Q: What does Boltzmann equation in r2SCAN, with In's mass set to 45 give for delafossite CuInO₂ (space group R-3m) (temperature: 300, mass of: In, mass: 45.0)?
A: The off-diagonal share of the phonon thermal conductivity at room temperature from r2SCAN Boltzmann transport with one atomic species assigned a different mass is 0.40 %, the 4-phonon to total scattering rate ratio τ_4ph⁻¹/τ_tot⁻¹ for heat-carrying modes with one element's mass rescaled (phonon BTE, r2SCAN, 300 K) is 8.3 %, the phonon MFP at 50% κL accumulation at room temperature from the r2SCAN BTE with the atomic mass of one element modified is 63.9 nm, the BTE-calculated LTC along the a axis at room temperature using r2SCAN with one element assigned a different mass is 25.64 W/(m K), the b-axis lattice thermal conductivity at room temperature (BTE, r2SCAN) with the atomic mass of one element changed is 25.64 W/(m K) and the lattice thermal conductivity along the c axis at room temperature (BTE, r2SCAN, one element's mass modified) is 44.96 W/(m K).